Calculated properties

[HSE06] Ca2FeO4 (space group I4/mmm): largest absolute integrated magnetization in any Fe atomic sphere = 3.45 μB
[r2SCAN+rVV10] C34H32CoN6O6 (space group P-1): magnetic moment at the Co site = 2.60 μB
[r2SCAN shifted to the HSE06 gap] Zr6Nb2O17 (space group C2): direct absorption onset at α = 1 μm⁻¹ = 4.67 eV, computed absorption onset relative to the band gap = 0.21 eV, direct absorption onset at α = 10 μm⁻¹ = 5.02 eV, direct optical absorption coefficient α at λ = 589 nm = 0.00 per μm, theoretical maximum power conversion efficiency of a 0.5 μm thick solar cell from direct absorption = 0.0 %
[HSE06] Na4CoPd3O8 (space group C2/m): computed band-gap energy = 1.55 eV
[r2SCAN] MnAl5 (space group Pmma): largest sphere-integrated spin magnetisation = 2.63 μB
[r2SCAN+rVV10] Cs2PoI4 (space group I4/mmm): average QTAIM charge of Cs = 0.82 e, average QTAIM charge of Po = 0.54 e, average QTAIM charge of I = -0.55 e
[r2SCAN+rVV10] KBa3NpS6 (space group R-3c), Mössbauer signal from 237Np nuclei: Np Mössbauer isomer shift with respect to NpAl2 = -22 mm/s
[r2SCAN] CsCd2 (space group Imma): ε_2^inter(3 eV) = 8.2, ε_2^inter(5 eV) = 1.7